First-principles data

Formula, Space group, Case, Theory, Remark, Result
Zr2HfTiSi4, Pm, 1 + 1 superlattice, LAK, -, mean density of states in a window of roughly ±0.4 eV centred on EF 0.299 states/eV per atom
ordered ScAs0.5Sb0.5, #166, -, DFT (PBEsol), -, mean density of states in a window of roughly ±0.4 eV centred on EF 0.228 states/eV per atom
Ti3Pt, Pm-3n, -, DFT (PBEsol), -, mean density of states in a window of roughly ±0.4 eV centred on EF 1.212 states/eV per atom
intermetallic TaVIr2, #123, "(4,4) superlattice", DFT (PBEsol), -, mean density of states in a window of roughly ±0.4 eV centred on EF 0.942 states/eV per atom
ordered Ta0.5Nb0.5S2, #164, "(4,4) superlattice", rVV10, -, mean density of states in a window of roughly ±0.4 eV centred on EF 0.693 states/eV per atom
CuEuSeF, #129, -, DFT (PBEsol), -, mean density of states in a window of roughly ±0.4 eV centred on EF 1.844 states/eV per atom; near-EF spin polarization 99.61 %; highest spin moment of any atom 6.625 Bohr magnetons
intermetallic LiMgIr4Sn4, #11, "(2,2) superlattice", DFT (r2SCAN), -, mean density of states in a window of roughly ±0.4 eV centred on EF 0.381 states/eV per atom
Pb2Ca2AsP, #99, -, DFT (PBEsol), -, mean density of states in a window of roughly ±0.4 eV centred on EF 0.251 states/eV per atom; Voigt–Reuss–Hill shear modulus 22.27 GPa; Young's modulus E in the Hill approximation 57.00 GPa; elastic stiffness coefficient c11 75.69 GPa; elastic stiffness coefficient c12 46.91 GPa; elastic stiffness coefficient c13 20.59 GPa
CoSi2, I4/mcm, -, DFT (PBEsol), -, mean density of states in a window of roughly ±0.4 eV centred on EF 0.359 states/eV per atom
Fe3CoPt2, P2/m, -, DFT (r2SCAN), -, mean density of states in a window of roughly ±0.4 eV centred on EF 0.496 states/eV per atom; near-EF spin polarization -49.43 %; highest spin moment of any atom 3.111 Bohr magnetons
ordered Hf0.5Ti0.5Ag, #99, "(1,1) superlattice", r²SCAN-L, "doubtful: the average over energy may be far from the value at the Fermi level itself, and can even change the other way", mean density of states in a window of roughly ±0.4 eV centred on EF 0.520 states/eV per atom
intermetallic MoRh2Al3, #123, -, MGGAC, "doubtful: the cells may be in different spin or electronic states, so their differences needn't come from the stated change", mean density of states in a window of roughly ±0.4 eV centred on EF 0.489 states/eV per atom